We ran B3LYP-D4/C-PCM on the first transition state in the aqueous cleavage of the Mo-O bond of MoO2(OH)-OMoO2OH (a cluster model of MoO3) by HF (3 further explicit waters, etchant at 1 mol/L, a path on which the metal first binds the new group; at this point: Mo-F forms and H transfer) and found that its magnitude of the imaginary frequency is 81 cm-1 and its Mo-F distance (forming bond) is 2.782 Å.

When an H-occupied O vacancy in amorphous Sn-Zn oxide with Sn:Zn = 1:2 (avg. over sites) is calculated with r2SCAN (remark: a learned potential made the glass; not checked against measurements; leaves out levels buried in the valence band, so may be too shallow; some of its traps are shallow in r2SCAN, and may ionise in a larger cell), the filled Kohn-Sham defect level relative to the conduction band minimum (charge -1) is -0.36 eV.

We ran r2SCAN on HSE06 geometries on a Cr-for-Al substitution in sapphire (Al$_{2}$O$_{3}$) (charge -2, spin 5/2, about C3 symmetry, nucleus: Al with 6 O at 1.78 to 2.02 Å, 3.01 Å from the atom with the most spin, mean of 3 alike) (remark: the isotropic part lacks core polarization) and found that its isotropic ²⁷Al hyperfine coupling a is 0.93 MHz and its axial ²⁷Al hyperfine coupling b (A∥ = a + 2b) is 0.67 MHz.

We ran HSE06 ΔSCF on r2SCAN+rVV10 geometries on a surface O atom (bonded to 3 Ti, and to Ti of the adsorbate; 1.2 Å below the adsorbate-free surface's top heavy atom) beside the adsorbed product of the step TiCl4 → TiCl3* + Cl* on bare rutile-phase TiO$_{2}$ (110) substrate (surface coverage 0.87 nm⁻²) (remark: its lab check passed, but had no case like this; the product may have lower forms) and found that its core-level O 1s binding energy (from the vacuum level of the adsorbate-free surface, calibrated to one measured line) is 536.28 eV and its core-level O 1s binding-energy shift (relative to the substrate's own line) is 0.14 eV.

We ran r2SCAN on HSE06 geometries on the Ga–O complex ($\mathrm{Ga_{Si}}$–$\mathrm{O_{i}}$) in 4H-CSi in P6$_{3}$mc (4H polytype, charge 0, spin 1/2, on the quasi-cubic site of Si, about Cs symmetry, nucleus: Si with 1 O at 1.65 Å and 3 C at 1.84 to 1.85 Å, 2.63 Å from the atom with the most spin) (remark: the isotropic part lacks core polarization) and found that its isotropic ²⁹Si hyperfine coupling a is -60.1 MHz and its axial ²⁹Si hyperfine coupling b (A∥ = a + 2b) is -4.01 MHz.

We ran r2SCAN on tetragonal O$_{2}$Si in P4$_{1}$2$_{1}$2 (α-cristobalite, uniaxial tension along [110], other stresses relaxed) (remark: not checked against measurements; the structure may change to another form before the highest stress; in r2SCAN an instability sets in before the peak; the crystal gives way abruptly) and found that its engineering tensile strain at the peak stress is 53.8 %.

When gaseous W(C6H6)2 (name: bis(benzene)tungsten) is calculated with G0W0@ωB97X-D3(BJ)//ωB97X-D3(BJ) (remark: not checked against measurements), the binding energy of occupied level 7 (counted from the highest, with levels of like energy grouped) is 13.4 eV, the binding energy of occupied level 8 (counted from the highest, with levels of like energy grouped) is 14.6 eV, the binding energy of occupied level 9 (counted from the highest, with levels of like energy grouped) is 14.6 eV, the binding energy of occupied level 10 (counted from the highest, with levels of like energy grouped) is 15.7 eV, the binding energy of occupied level 11 (counted from the highest, with levels of like energy grouped) is 17.2 eV and the binding energy of occupied level 12 (counted from the highest, with levels of like energy grouped) is 17.5 eV.

We ran ωB97M-V without VV10//ωB97X-D3(BJ) on gaseous Co(C2Me2)(CO)2(NO) (name: (2-butyne)dicarbonyl(nitrosyl)cobalt) (remark: spin-contaminated) and found that its dipole moment is 3.64 D.

We ran r2SCAN on P on the Sc site at the coincidence interface between Al$_{3}$Sc(111) and Ta-terminated TaN(0001) in the WC structure (solute coverage 1 atom per 0.87 nm², 1:4 coincidence cell, 0° rotation, TaN strained -1.6% and -1.6%) (remark: not checked against measurements; an idealized interface, with no sites tried inside the TaN; the host has moments that may be an artifact; the conductor would break within itself first) and found that its free-surface segregation energy from a substitutional site in bulk Al3Sc (negative if bound) (solute on the TaN fracture surface) is -2.92 eV.

When the aqueous cleavage of the Si-C bond of SiF3-CH=CH2 (a cluster model of a low-k film, as made or after a plasma) by HF (3 further explicit waters, etchant at 1 mol/L, associative path) is calculated with ωB97M-V/C-PCM//B3LYP-D4 (remark: this method missed its lab check; in ωB97M-V/SMD it lies below a neighboring minimum, so is no barrier from that side), the Gibbs energy of the first transition state relative to the separated reactants (Si-F forms and H transfer, 25 °C) is 40.5 kJ/mol.

We ran PBEsol on Al diffusion along the Σ17 (530)[001] symmetric tilt grain boundary in bcc Mo (remark: the same calculation in r2SCAN missed its lab check; may depend on the cell's width) and found that its migration barrier of the Al interstitial or interstitialcy (along [3-50]) is 1.76 eV.

We ran RPBE//rev-vdW-DF2 on the reaction Ni(tmeda)Cl2(g) → Ni(s) + tmeda(g) + Cl2(g) (tmeda: tetramethylethylenediamine) (remark: this method missed its lab check, putting depositions too far uphill) and found that its electronic reaction energy is 2.13 eV, its reaction free energy with each gas at 1 bar (200 °C) is 1.18 eV, its reaction free energy with each gas at 1 bar (300 °C) is 1.01 eV and its reaction free energy with each gas at 1 bar (400 °C) is 0.85 eV.

When a bilayer of α-In2Se3-type In2S3 (fourfold side down) on α-In2Se3-type In2S3 (fourfold side up) midway between AcBbA BcCaB and AcBbA CaAbC stacking (at 2 GPa vertical pressure, sites listed from the bottom up, capitals for anions) is calculated with LDA (remark: not checked against measurements; a layer's own planes slip at some shifts, so it may keep its form only by symmetry), the energy (enthalpy) relative to AcBbA BcCaB stacking is 43.64 meV per unit cell and the interlayer spacing between the facing atomic planes is 2.716 Å.

We ran DD-PBE0 on an O vacancy in amorphous In-Sn-Zn oxide (In:Sn:Zn = 4:1:1) (mean over sites) (remark: a learned potential made the glass; not checked against measurements) and found that its lowest single-hop barrier (charge +2, the vacancy moves) is 0.64 eV.

When interstitial P in cubic ordered AlSb$_{0.125}$As$_{0.875}$ in F$\bar{4}$3m (chemically ordered alloy) is calculated with HSE06 (remark: a lower state may be missing; a charge may not be stable; this method missed its lab check), the transition level above valence band (+1/0) is 0.81 eV, the transition level below conduction band (+1/0) is 0.85 eV, the transition level above valence band (0/-1) is 0.88 eV and the transition level below conduction band (0/-1) is 0.79 eV.

When the band of the antisymmetric stretch of H bonded to Ru and Si (mixed with the bend of SiH bonded to three Ru; symmetric stretch of H bonded to Ru and Si; one mode per cell) at the reacting site before the step SiH3* → SiH2* + H* (earlier: SiH4 dissociates at its bond to H) on clean (0001) surface of ruthenium (supercell cross-section 1.0 nm²) is calculated with r2SCAN+rVV10 (remark: such values missed their lab check in r2SCAN+rVV10; other bonds also changed, which the equation doesn't show), the harmonic wavenumber is 712 cm-1 and the harmonic wavenumber with D in place of H is 522 cm-1.

We ran r2SCAN-D4/SMD//B3LYP-D4 on the aqueous cleavage of the Si-O bond of Si(OCH3)2(CH=CH2)-OCH3 by acid hydrolysis with H3O⁺ (3 further explicit waters, etchant at 1 mol/L, an alternative to the lowest path found, associative path) (remark: this method missed its lab check; probably too high, as the hydronium must stay beside the bond) and found that its Gibbs energy barrier at 25 °C (largest rise from the reactants or any minimum reached first) is 78.8 kJ/mol.

We ran RPBE//rev-vdW-DF2 on adsorbed SiH$_{2}$Cl$_{2}$ → adsorbed SiH$_{2}$Cl + adsorbed Cl on Ni/Si-terminated NiSi(111) bearing 0.6 iPr-dad ligands per nm² (1.54 nm² cell, iPr-dad: 1,4-diisopropyl-1,4-diazabutadiene) (remark: the path may rise further; only an estimate, as no saddle converged) and found that its reverse activation barrier from the separately adsorbed products is 1.59 eV and its energy of the transition state relative to the gas-phase reactant is 0.52 eV.

We ran r2SCAN+rVV10 on the reaction C=C + HCl → C(Cl)-CH of one molecule with one C=C bond in hydrogenated amorphous carbon (a-C:H) with 36% H (modelled as C96H54) (at one 1.32 Å bond picked as typical, with the attacked C bonded to 3 C, and the double bond's other C to 1 H and 2 C at angles of 117° and 122° to the bond) (remark: this method missed its lab check on reaction energies; the glass is a bond-switching model) and found that its reaction energy (from the free gas and the empty glass, negative if favourable) is 0.54 eV.

When rutile-structured TiO$_{2}$ with Ti-site co-substitution of 1 In and 1 Ta per 16-f.u. supercell (lowest-energy config. found, stress = 0, SG Cm) is calculated with DD-PBE0 on r2SCAN+rVV10 geometries (remark: not checked against measurements; the rutile cell can't hold a distortion that may lower it), the computed band gap is 3.08 eV.

We ran r2SCAN+rVV10 on the etch step (*Ge)GeH3 + H(g) → *Ge• + GeH4(g) (H• breaking the last Ge-Ge back bond) on Ge(111) whose top-layer Ge atoms each carry one H (1.25 nm^2 surface supercell) (remark: this method missed its lab check on barriers; no saddle was found; semilocal DFT tends to lower or remove radicals' barriers) and found that its activation barrier (from the start of the path) is 0.00 eV and its overall barrier (largest rise from any state to a later one, desorption included) is 0.17 eV.

We ran r2SCAN on an O atom (bonded to 2 In and 2 Zn at 1.94 to 2.23 Å) in indium zinc oxide (amorphous, 2 In per 1 Zn) (pristine, quenched model 4) (remark: such values missed their lab check; a learned potential made the glass; the sign means little, as η is near 1) and found that its quadrupole coupling C_Q of ¹⁷O is -2.97 MHz and its field-gradient asymmetry η is 1.

When Ba-Mo co-doped m-HfO$_{2}$ (P21/c), 3.12 cat% Ba and 3.12 cat% Mo (fully relaxed, single Hf$_{30}$BaMoO$_{64}$ SQS) is calculated with r2SCAN+rVV10, the monoclinic angle is 98.8 degrees and the volume per cation site is 34.50 Å³.

When SiHCl$_{3}$ adsorbed on Si-terminated CoSi$_{2}$(111) with 3.4 EtCp groups per nm² adsorbed beforehand (cell cross-section 1.49 nm^2) is calculated with rev-vdW-DF2 (remark: the layer has a lower arrangement that the search missed), the Cl-Si bond length within the adsorbate is 2.05 Å and the Si-H bond length within the adsorbate is 1.47 Å.